Calculations on H transfer from adsorbed CH₃CH₂OH to adsorbed acac, giving Hacac* + CH₃CH₂O*, on Pt(111) (Hacac: acetylacetone (enol), acac: acetylacetonate) with RPBE//rev-vdW-DF2 (remark: not checked against measurements) yield a reaction energy E_rxn, non-interacting separate adsorbates of 0.50 eV.
Calculations on the reaction CH3OH* → CH2OH* + H* on Al-terminated D023-ZrAl3(110) with optB88-vdW//rev-vdW-DF2 (remark: not checked against measurements) yield a reaction energy E_rxn, non-interacting separate adsorbates of -0.13 eV.
Calculations on the reaction H* + H* → H2(g) (recombinative desorption) at two neighbouring top atoms (Ga-H and Ga-H) on H-covered In₀.₂₅Ga₀.₇₅N(0001) surface (0.75 ML H coverage, 1.11 nm² surface cell) with RPBE//r2SCAN+rVV10 (remark: not checked against measurements; one random arrangement of the alloy) yield an energy change of reaction, final state = separated products of 1.79 eV, an E_rxn, adsorbed final state, no desorption of 1.86 eV and an energy needed to release the adsorbed product into the gas phase of -0.07 eV.
With RPBE//rev-vdW-DF2, we obtain for NHN(a) → NH(a) + N(a) on the Ir(100) facet (remark: not checked against measurements) a reaction energy E_rxn, non-interacting separate adsorbates of -0.32 eV.
Calculations on the reaction Rh(cod)(Cp)* → Rh(Cp)* + cod* on Rh(100) (cod: 1,5-cyclooctadiene) with RPBE//rev-vdW-DF2 (remark: this method puts whole depositions too far uphill) yield a reaction energy E_rxn, non-interacting separate adsorbates of -0.95 eV.
With ωB97M-V//r2SCAN+rVV10, we obtain for the reaction Zr(NMe2)4 → Zr(NMe2)3* + NMe2* (dissociative adsorption) on bare monoclinic HfO2(-111) (1.31 nm² cell) (remark: not checked against measurements; other bonds change too) a reaction energy from separated reactants to product of -3.59 eV.
With r2SCAN+rVV10//rev-vdW-DF2, we obtain for the reaction Ni(tmeda)(C2H5)Cl* → Ni(tmeda)(C2H4)Cl* + H* on Al-terminated Ni2Al3(10-11) (tmeda: tetramethylethylenediamine) (remark: this method puts whole depositions too far uphill; a bond is so stretched that an adsorbate may be little more than its pieces; a pose with a barely broken bond is lower) a reaction energy E_rxn, non-interacting separate adsorbates of 0.27 eV.
Calculations on the reaction Si-O + H2S → Si-SH + H-O of one molecule with one Si-O bond in amorphous La₂Si₂O₇ network (for one 1.61 Å Si–O bond chosen for a low-energy transition state, attacked Si bonded to 4 O, leaving O bonded to 1 Si and 2 La at 99° and 109° to that bond) with r2SCAN on r2SCAN+rVV10 geometries (remark: the same calculation in r2SCAN+rVV10 missed its lab check on reaction energies; a learned potential made the glass; other bonds change too; the search is unsure in glasses with a metal; the attacked bond doesn't fully break) yield a reaction energy relative to the gas-phase molecule and the pristine glass (negative = exothermic) of 1.18 eV.
Calculations on the reaction Mg(C5H5)2(g) + NH2* → NH(MgC5H5)* + C5H6(g) (exchange with a surface group; the two bonds swap partners) at a surface Al atom on otherwise clean AlN(101̄0) surface (co-adsorbed H on an adjacent N, slab supercell with 1.23 nm² surface area per side) with HSE06-D3(BJ)//r2SCAN+rVV10 (remark: not checked against measurements) yield an energy of reaction between isolated reactants and isolated products of 0.52 eV, an energy of the adsorbed products relative to the separated reactants, before desorption of -0.86 eV and an energy needed to release the adsorbed product into the gas phase of 1.38 eV.
With RPBE//rev-vdW-DF2, we obtain for N₂H₄(ads) → NH₂NH(ads) + H(ads) on Ru(0001) at a CO precoverage of 9.8 nm⁻² (in-plane cell area 1.02 nm²) (remark: not checked against measurements) a reaction energy E_rxn, non-interacting separate adsorbates of -0.33 eV.
Calculations on the reaction O-H* + O-Mg(OH)* → (O)2Mg* + H2O (condensation; following O-H* + MgCp2 → O-Mg(C5H5)* + CpH and then O-Mg(C5H5)* + H2O → O-Mg(OH)* + CpH; the grafted Mg is bonded to one O and two OH of the surface) on hydroxylated Al₂O₃(0001) of the α phase, with 15.3 bridging OH groups per nm² (in-plane supercell area of 1.37 nm²) with rev-vdW-DF2//r2SCAN+rVV10 (remark: not checked against measurements) yield an energy of reaction including desorption of the gaseous product of 1.31 eV, an E_adsorbed products − E_reactants, before desorption of 0.27 eV and an energy change on desorption of the product molecule (adsorbed → gas) of 1.04 eV.
With HSE06-D3(BJ)//r2SCAN+rVV10 with a CCSD(T) cluster correction, we obtain for the etch step (*Ge)2(*GeH)GeH + F2(g) → (*Ge)2(*GeH)GeF + HF(g) (F2 replacing H) on Ge(100)-(2×1):H with one H per dimer atom (simulation cell of 1.28 nm²) (remark: not checked against measurements) an E(separated products) − E(separated reactants) of -6.05 eV.
Calculations on the splitting of surface-bound SiH₃CH₃ into surface-bound SiH₂CH₃ and H on the Ni/Si-terminated (111) face of NiSi already carrying 2.6 adsorbed silicon atoms per square nanometer (in-plane cell area 1.16 nm²) with RPBE//rev-vdW-DF2 (remark: not checked against measurements) yield a reaction energy E_rxn, non-interacting separate adsorbates of -0.71 eV.
Calculations on the reaction Al(N(CH3)2)(Cp)* → Al(Cp)* + N(CH3)2* on Al/Cu-terminated θ-CuAl2(101) with rev-vdW-DF2 (remark: this method puts whole depositions too far uphill) yield a reaction energy E_rxn, non-interacting separate adsorbates of 0.03 eV.
With r2SCAN+rVV10//rev-vdW-DF2, we obtain for CH₃C(C)NH₂(a) → CH₂C(C)NH₂(a) + H(a) on CoSi₂(110)-Co/Si (remark: not checked against measurements) a reaction energy E_rxn, non-interacting separate adsorbates of 0.08 eV.
With optB88-vdW//rev-vdW-DF2, we obtain for CHCHCHCHCH(a) → CHCHCHCHC(a) + H(a) on the Si-terminated (110) face of Mo₅Si₃ (remark: not checked against measurements) a reaction energy E_rxn, non-interacting separate adsorbates of 0.02 eV.